Q: What does HSE06 on r2SCAN geometries give for the 14 Ga atoms in amorphous 2:1:2 indium-gallium-zinc oxide (no defects, quench #5) (remark: such values missed their lab check; a learned potential made the glass)?
A: The average magnitude of the ⁷¹Ga quadrupole coupling constant C_Q over all Ga atoms is 16.9 MHz, the mean absolute value of C_Q (eQV_zz/h) for ⁷¹Ga in the 11 GaO4 units is 17.5 MHz and the mean absolute value of C_Q (eQV_zz/h) for ⁷¹Ga in the 3 GaO5 units is 14.8 MHz.